DFT results

crystal, symmetry, method, result, measured
trigonal V2Ru3Si, #164, DFT-r2SCAN, volume 13.0 Å³ per atom, -
tetragonal Ti2VRu6SnGe2, #139, DFT-PBEsol, density 10.09 g/cm³; energy above competing phases 20 meV/atom; states at Fermi level 0.30 per eV per atom, -
tetragonal TiVMn4Al2, #123, DFT-r2SCAN, formation energy -0.33 eV per atom, -
monoclinic SrO2, #5, DFT-r2SCAN, density 4.31 g/cm³; cohesive energy 4.35 eV/atom, "SrO2 (tetragonal, I4/mmm): density 4.78 g/cm³ (298 K)"
tetragonal NaGaH4, #88, DFT-r2SCAN, density 2.29 g/cm³; energy above competing phases 9 meV/atom; cohesive energy 2.37 eV/atom, -
monoclinic Ta5Ge, #8, DFT-r2SCAN, density 15.40 g/cm³; energy above competing phases 103 meV/atom; cohesive energy 7.40 eV/atom; states at Fermi level 0.83 per eV per atom, -
cubic Mg2CoO4, #227, DFT-r2SCAN, formation energy -2.09 eV per atom, -
tetragonal Li4Y3BiF16, #81, DFT-r2SCAN, volume 12.2 Å³ per atom, -
Sr2Ca2Fe6Ru2GeSi7, P4mm, DFT-r2SCAN, theoretical band gap 0.00 eV, -
SbSe3, P-1, DFT-r2SCAN, density 4.87 g/cm³; energy above competing phases 16 meV/atom; cohesive energy 2.70 eV/atom, -
YPtCrO5, P212121, r2SCAN+U, density 7.84 g/cm³; energy above competing phases 59 meV/atom, -
rhombohedral Bi2Se3, #167, G₀W₀@r2SCAN (with r2SCAN's spin-orbit coupling added), theoretical least direct gap by G0W0 with spin-orbit coupling 0.73 eV; theoretical excess of the least direct gap over the band gap by G0W0 with spin-orbit coupling 0.07 eV, -